First-principles data

Task: estimate the HSE06 hybrid DFT result for K3SmI6 (space group P21/c).
Answer: birefringence at 193 nm from the HSE06 band structure 0.110 and real part of the complex refractive index at 193 nm from HSE06 bands 2.30

Task: estimate the r2SCAN meta-GGA result for a TaMo₂Si₆(110) slab (space group I4/mmm, #139).
Answer: surface energy γ 2.3 J m-2

Task: estimate the r2SCAN meta-GGA result for Ca3YMg2C6P4 (space group P3m1).
Answer: atomic volume 18 Å³ per atom

Q: What does r2SCAN meta-GGA give for Tl₂SnSb₃O₁₂ (space group P312, #149) (element: Tl)?
A: The average Tl 4f7/2 screening shift is -0.61 eV.

Task: estimate the r2SCAN meta-GGA result for ZnAl4P4S (space group P3m1).
Answer: G 47 GPa and elastic modulus (E) 119 GPa

Task: estimate the r2SCAN+rVV10 result for Hg₃Te₂S (space group Imm2, #44).
Answer: enthalpy of formation -0.2 eV/atom

Q: What does r2SCAN+rVV10 give for MgSiTe₅ (space group I4̄, #82)?
A: The bulk modulus B0 is 23 GPa.

Q: What does r2SCAN+U give for Mg4FeO5 (space group I4/m)?
A: The crystallographic density Dx is 4.07 g cm⁻³ and the decomposition energy (negative if stable) is 8 meV atom⁻¹.